intermetallic Ca2Rh3Al (R-3m) by DFT (r2SCAN) → resistivity–mean free path product along the worst axis 17.5 ×10⁻¹⁶ Ω m²
SrPdGa (Pnma) by DFT (r2SCAN) → PDOS(EF) of strontium 4d orbitals per eV per atom of Sr 0.46, PDOS(EF) of palladium 4d orbitals per eV per atom of Pd 0.23, PDOS(EF) of gallium 4s orbitals per eV per atom of Ga 0.035, PDOS(EF) of gallium 4p orbitals per eV per atom of Ga 0.91
intermetallic Cu3Ag (C2/m) by DFT (r2SCAN) → formation energy 0.1 eV atom⁻¹
ZnCrTeO6 (P-31c) by DFT (r2SCAN) → ratio of bulk to shear moduli (K/G) 2.36, longitudinal sound velocity vL 6.25 km s⁻¹, shear wave velocity 3.25 km s⁻¹, mean sound speed 3.64 km s⁻¹, characteristic Debye temperature Θ 490 K, theoretical minimum κL 1.5 W m⁻¹ K⁻¹
HgH2F3 (P2_1/m) by r²SCAN+rVV10 → T_vis of a 10 nm film 99 %, hyperbolic bandwidth 2.46 eV, avg. Im ε_inter for λ from 800 to 2500 nm 0.01
Y4SnAsS2 (Imma) by DFT (r2SCAN) → real part ε1 of the complex permittivity for 633 nm light 5.0, imaginary relative permittivity (2nk) at 633 nm 8.2
intermetallic SrIr2Al2 (I4/mmm) by DFT (r2SCAN) → ε2 at 0.5 eV excluding the intraband (Drude) term 76, ε2 at 0.75 eV excluding the intraband (Drude) term 33, ε2 at 1 eV excluding the intraband (Drude) term 19, ε2 at 1.25 eV excluding the intraband (Drude) term 12, ε2 at 1.5 eV excluding the intraband (Drude) term 14, ε2 at 2 eV excluding the intraband (Drude) term 27
samarium molybdenum oxide (Sm2Mo4O15) (P-1) by DFT (r2SCAN) → electron density-of-states effective mass 8.3 m₀, effective density of states in the conduction band at 300 K 6e+20 per cm³, energy separation to the next conduction band 0.28 eV, mh 30 m₀, density-of-states mass md* for holes 13 m₀, effective density of states at the valence band edge at 300 K 1.1e+21 per cm³
Zr2Ru6B (Fm-3m) by DFT (r2SCAN) → dip position in the reflection spectrum 510 nm, R_min at the reflectivity dip 49 %
Y4PtIn (F-43m) by DFT (r2SCAN) → volume 27 Å³/atom
intermetallic Gd5Pt2In4 (Pbam), 155Gd Mössbauer spectrum by DFT (r2SCAN) → site-averaged isomer shift δIS (rel. to SmPd3 source) 0.34 mm/s
intermetallic HfCuZn2 (Cmcm) by DFT (r2SCAN) → ε2 at 0.5 eV excluding the intraband (Drude) term 65, ε2 at 0.75 eV excluding the intraband (Drude) term 34, ε2 at 1 eV excluding the intraband (Drude) term 30, ε2 at 1.25 eV excluding the intraband (Drude) term 26, ε2 at 1.5 eV excluding the intraband (Drude) term 21, ε2 at 2 eV excluding the intraband (Drude) term 13